{"compound": "LiNiAl₂", "space_group": "Fm-3m, cubic", "system": "pressure: 8 GPa", "method": "MACE-MPA-0 (machine-learned potential)", "volume [Å3/atom]": 11.8}
{"compound": "Fe₇Pt₈Ni", "space_group": "Cmmm, orthorhombic", "method": "MACE-MPA-0 (machine-learned potential)", "Hill-averaged shear modulus G_H [GPa]": 84.87, "Hill-averaged Young's modulus [GPa]": 223.7, "Poisson's ratio (Voigt–Reuss–Hill average)": 0.318, "longitudinal wave speed c_L in a polycrystal [km/s]": 4.618, "polycrystalline transverse sound velocity [km/s]": 2.387, "Debye temperature Θ_D from the average sound velocity [K]": 330.1}
{"compound": "VNbC₂", "space_group": "P-6m2, hexagonal", "system": "-1% (0001) biaxial strain", "method": "DFT (PBEsol)", "volume [Å3/atom]": 9.8}
{"compound": "Mg2SnGeO6", "space_group": "Cm", "system": "+1.6% biaxial strain in the (100) plane, other dimensions held", "method": "DFT (PBEsol)", "avg. NN distance r_NN [angstrom]": 1.886, "shortest bond length from Ge to its first coordination sphere [angstrom]": 1.722, "first-shell Ge bond distance (max.) [angstrom]": 1.874}
{"compound": "ordered SrHf₀.₅Zr₀.₅O₃", "space_group": "I4/m, tetragonal", "method": "DFT (PBE)", "formation energy per atom [eV per atom]": -3.34}
{"compound": "Ni₃Cu₃Sn₂", "space_group": "Pmm2, orthorhombic", "system": "+1.2% (001) biaxial strain", "method": "DFT-LDA", "length of lattice vector a [angstrom]": 4.245, "length of lattice vector b [angstrom]": 5.357, "c-axis lattice parameter [angstrom]": 4.488, "density [g cm⁻³]": 9.829, "avg. NN distance r_NN [angstrom]": 2.539, "shortest bond length from Ni to its first coordination sphere [angstrom]": 2.551}
{"compound": "PdTeSe", "space_group": "P3m1, trigonal", "method": "rev-vdW-DF2", "volume [Å3/atom]": 22.2}
{"compound": "2H-SiC", "space_group": "P6₃mc, hexagonal", "system": "+1.6% biaxial strain in (10-10), no Poisson relaxation", "lab value": "unstrained SiC (phase not stated): electron mass = 0.6 m_e", "method": "PBE+D3", "m_e* [mₑ]": 0.37}
{"compound": "MnFePtNi", "space_group": "Pmmm", "method": "PET-OMat-S (machine-learned potential)", "wavenumber of the lowest-lying optical phonon at the Brillouin zone centre (negative if imaginary) [cm-1]": 130.3}
{"compound": "GaAlNBi", "space_group": "Pmm2, orthorhombic", "method": "DFT (PBE)", "K_0 [GPa]": 66}
{"compound": "YGe2NbO8", "space_group": "I-4", "method": "MACE-MPA-0 (machine-learned potential)", "K_0 [GPa]": 184}
{"compound": "Ga2AlPAs2", "space_group": "I-4m2", "system": "+3% biaxial strain in the (001) plane, other dimensions held", "method": "DFT (PBE)", "remark": "doubtful", "static dielectric constant ε_0": 16.0}
{"compound": "ordered Ga₀.₇₅Al₀.₂₅N", "space_group": "Pm, monoclinic", "system": "-3% biaxial strain in (001), no Poisson relaxation", "method": "SevenNet-l3i5 (machine-learned potential)", "strain energy E_s [meV per atom]": 28.95, "⟨σ_∥⟩ (tension positive) [GPa]": -14.41}
{"compound": "NiAl₂B₆", "space_group": "C2/m, monoclinic", "method": "MACE-MPA-0 (machine-learned potential)", "volume [Å3/atom]": 8.2}
{"compound": "C15 CaPd₂", "space_group": "Fd-3m, cubic", "system": "pressure: 1.5 GPa", "method": "r2SCAN meta-GGA", "remark": "without LO-TO splitting", "highest-frequency Γ mode without LO–TO splitting [cm-1]": 258}
{"compound": "ordered InTe₀.₂₅Se₀.₂₅S₀.₅", "space_group": "P3m1, trigonal", "system": "+3% (0001) biaxial strain", "method": "PBE+D3(BJ)", "out-of-plane strain ε_⊥ for the (0001) orientation [%]": -2.681}